Sc<sub>3</sub>Pt<sub>2</sub>In (space group P4/mmm, tetragonal)
functional: DFT-HSE06
calculated electronic band gap: 0.00 eV

Mo<sub>3</sub>W<sub>2</sub>Ru (space group P4/mmm, tetragonal)
functional: DFT-HSE06
N(E) within ~0.2 eV of E<sub>F</sub>: 0.674 states/eV per atom

HfV<sub>3</sub>P<sub>2</sub> (space group I4mm, tetragonal), under biaxial strain of +1.5% in the (110) plane
functional: DFT-HSE06
mean atomic volume: 14.1 Å3/atom

CSi<sub>3</sub> (space group P-6m2, hexagonal)
functional: r²SCAN+rVV10
N(E) within ~0.2 eV of E<sub>F</sub>: 0.138 states/eV per atom

ReIr5 (space group Cmmm), +3% biaxial strain in the (001) plane, other dimensions held
functional: WC
calculated electronic band gap: 0.00 eV

BeCu<sub>2</sub>GeTe<sub>4</sub> (space group I-42m, tetragonal)
functional: PET-OMAD-S (machine-learned potential)
shear modulus (VRH average): 24.81 GPa
Hill Young's modulus E<sub>H</sub>: 64.91 GPa
elastic constant C<sub>11</sub>: 78.09 GPa
elastic constant C<sub>12</sub>: 44.75 GPa
elastic constant C<sub>13</sub>: 45.92 GPa
elastic constant C<sub>33</sub>: 78.04 GPa

LuInB<sub>2</sub>O<sub>6</sub> (space group R-3, rhombohedral)
functional: DFT-PBEsol
remark: without LO-TO splitting
maximum zone-center phonon frequency (no LO-TO splitting): 1226 cm^-1

SrHOCl (space group P63mc)
functional: DFT-PBEsol
formation energy per atom: -2.20 eV atom⁻¹